| formula | space group | method | result |
|---|---|---|---|
| Mn₆O₇F₅ | P1 | r²SCAN+U | nearest neighbours (Mn–O) 1.83 Å; nearest neighbours (Mn–F) 1.93 Å |
| MnFe5Al6 | Cmmm | r2SCAN | mean Bader basin volume (Mn) 14.8 Å³; mean Bader basin volume (Fe) 16.0 Å³; mean Bader basin volume (Al) 10.1 Å³ |
| Tl₂PbSnF₆ | P1 | r²SCAN + SOC | valence spin splitting 4 meV; valence spin splitting coefficient α 0.08 eV Å; conduction spin splitting 74 meV; conduction spin splitting coefficient α 0.58 eV Å |
| Au₅In₃ | Cmmm | r2SCAN | width of hyperbolic range 0.00 eV; mean interband ε2 from 800 to 2500 nm 41 |